- palladium(II) fluoride (P2₁/c, monoclinic): r2SCAN+rVV10 layer thickness between outermost atomic planes 1.81 Å, bulk interlayer spacing 3.69 Å, shortest distance between atoms in adjacent layers 2.76 Å
- famatinite Cu3SbS4 (I-42m), (001) surface, ending in half a plane of Cu over 2 S: r2SCAN meta-GGA shift of the outer Cu atoms toward the vacuum, relative to the slab midplane -1.07 Å
- CaYRh₂Zn (Imm2, orthorhombic), (011) surface plane, Rh-terminated, with Ca beneath and, on the other side, Zn-terminated, with Rh and Y beneath: r2SCAN meta-GGA average surface energy 1.21 J/m², mean direction-averaged surface stress (tensile positive) 0.8 N/m
- Zn₂GaO₂N (Cmc2₁, orthorhombic), oxygen-site vacancy (V(O)), μ_i fixed by the host's decomposition phases: r2SCAN with HSE06 band edges (remark: further charges may be stable) formation energy (charge +2, Fermi level at VBM) -1.59 eV, formation energy (charge +1, Fermi level at VBM) -0.08 eV, formation energy (charge 0, Fermi level at VBM) 1.22 eV
- Sr3ScP3 (P21/c), P vacancy, site 4e at 0.38 0.08 0.66: DD-RSH-CAM (+3/+2) charge transition level above the VBM 0.30 eV, (+3/+2) charge transition level below the CBM 2.38 eV, (+2/+1) charge transition level above the VBM 1.23 eV, (+2/+1) charge transition level below the CBM 1.45 eV, (+1/0) charge transition level above the VBM 2.34 eV, (+1/0) charge transition level below the CBM 0.34 eV
- Ca₁₁Al₁₄O₃₂ (C2, monoclinic), calcium interstitial (Caᵢ): r2SCAN with HSE06 band edges (remark: further charges may be stable; Its formation energy is below zero at every Fermi level, so either the crystal takes up this defect in bulk, or a competing phase that would limit it isn't listed) number of unpaired electrons in the +2 charge state 0.00, number of unpaired electrons in the +1 charge state 1, number of unpaired electrons in the 0 charge state 0.00
- Sr₂Ru₂Ge₂N (C2/m, monoclinic), (001) surface plane, Sr-terminated, with Ge beneath: r2SCAN meta-GGA surface formation energy 0.63 J/m²
- silica, interstitial boron diffusion, α-quartz, 3+ charge state: RPA+ on HSE06's orbitals (remark: this method missed its lab check) migration energy barrier in the [0 0 1] direction 0.73 eV
- 4H-silicon carbide (P6₃mc, hexagonal), arsenic-boron pair (As(Si)–B(Si)): HSE06 hybrid DFT binding energy (Fermi energy at the valence band edge, positive if bound) 0.27 eV, binding energy (Fermi energy at mid-gap, positive if bound) 0.57 eV, binding energy (Fermi energy at the conduction band edge, positive if bound) 0.57 eV, binding energy (neutral pair from neutral constituents, positive if bound) 3.41 eV
- L12 Ni₃Pd (Pm3̄m, cubic), (111) surface plane, Ni₃Pd-terminated, with Ni₃Pd beneath: r2SCAN meta-GGA workfunction 4.73 eV
- InSiTe3 (C2/m), Se on Te's site, site 8j at 0.24 0.17 0.74, in the growth that favours it most: r2SCAN+rVV10 with HSE06 band edges formation energy (charge 0, Fermi level at VBM) 0.09 eV
- MgPdPt2O6 (Cmmm), F on O's site, site 4j at 0 0.15 0.5: r2SCAN with HSE06 band edges (remark: further charges may be stable) zero-phonon line for hole capture in charge state 0 1.37 eV, relaxation energy for hole capture in charge state 0 0.53 eV, mean phonon energy ħω for hole capture at q = 0 45 meV, Huang–Rhys factor S (lower bound, hole capture, q = 0) 11.7, classical energy barrier for hole capture by multiphonon emission at charge 0 0.33 eV, emission peak energy for radiative hole capture in charge state 0 0.84 eV